First-principles data

formula; space group; functional; result
Rh2Se3; R-3c; HSE; calculated bandgap 0.29 eV
tetragonal Pd₄Pt₅Cu; P4/mmm, tetragonal; r²SCAN; "elastic shear modulus 63.4 GPa; tensile modulus 174 GPa; Poisson ratio (ν) 0.37; ρ 16.5 g/cc; K 223 GPa; elastic anisotropy index Aᵁ 0.74"
trigonal BaTa₂Se₆; P3̄1m, trigonal; r²SCAN+rVV10; energy separation between the two highest valence bands 0.00 eV
monoclinic NbWSeS₃; Pm, monoclinic; r²SCAN+rVV10; "mean Bader effective charge Q_B of Nb 1.69 e; mean Bader effective charge Q_B of W 1.37 e; mean Bader effective charge Q_B of Se -0.59 e; mean Bader effective charge Q_B of S -0.82 e"
cubic Na₃Co(CO₃)₂Cl; Fd3̄, cubic; r²SCAN+U; "elastic stiffness constant C11 88.8 GPa; elastic stiffness constant C12 38.2 GPa; elastic stiffness constant C44 35.1 GPa"
triclinic Ba₄MnN₄; P1̄, triclinic; HSE; calculated smallest valence-to-conduction band separation at the same k-point 0.67 eV
GaNb4Te8; R3m; r²SCAN+rVV10; "m* of holes parallel to the (001) plane 4.8 m₀; c-axis hole mass m_h,c 1.9 m₀"
tetragonal Sr₂AgAl₇; P4mm, tetragonal; r²SCAN; "avg. Bader vol. (Sr) 19.4 Å^3; avg. Bader vol. (Ag) 31.0 Å^3; avg. Bader vol. (Al) 21.3 Å^3"